scalar-relativistic r2SCAN predicts that the isolated neutral Sc–Cu diatomic system (Cu → Sc (at rest), vs. E_lab, classical scattering on the repulsive part of V(r), lowest state found) (remark: not checked against measurements) has a Sn(E = 241 eV) of 372 eV Å², a Sn(E = 724 eV) of 671 eV Å², a Sn(E = 2414 eV) of 1190 eV Å² and a Sn(E = 7241 eV) of 1820 eV Å².